{"formula": "orthorhombic RaYbCuS3", "sg": "Cmcm", "xc": "HSE06", "largest magnitude of the magnetisation integrated over one Yb-centred atomic sphere [Bohr magnetons]": 0.96}
{"formula": "trigonal TlCoAsCl6", "sg": "P312", "xc": "HSE06", "largest magnitude of the magnetisation integrated over one Co-centred atomic sphere [Bohr magnetons]": 2.69}
{"formula": "rhombohedral CsTl2Mn3Cl9", "sg": "R-3m", "xc": "HSE06", "largest magnitude of the magnetisation integrated over one Mn-centred atomic sphere [Bohr magnetons]": 4.46}
{"formula": "monoclinic FeAs2O6", "sg": "C2/m", "xc": "HSE06", "largest magnitude of the magnetisation integrated over one Fe-centred atomic sphere [Bohr magnetons]": 3.56}
{"formula": "hexagonal RbNiI3", "sg": "P63/mmc", "xc": "HSE06", "largest magnitude of the magnetisation integrated over one Ni-centred atomic sphere [Bohr magnetons]": 1.55}
{"formula": "tetragonal MgFe(SeO4)2", "sg": "I-4m2", "xc": "HSE06", "largest magnitude of the magnetisation integrated over one Fe-centred atomic sphere [Bohr magnetons]": 3.57}
{"formula": "La3CoO7", "sg": "Cmcm", "xc": "HSE06", "largest magnitude of the magnetisation integrated over one Co-centred atomic sphere [Bohr magnetons]": 1.91, "largest magnitude of the magnetisation integrated over one O-centred atomic sphere [Bohr magnetons]": 0.19}
{"formula": "Cs2HgF6", "sg": "P63mc", "xc": "HSE06", "largest magnitude of the magnetisation integrated over one Hg-centred atomic sphere [Bohr magnetons]": 0.59, "largest magnitude of the magnetisation integrated over one F-centred atomic sphere [Bohr magnetons]": 0.26}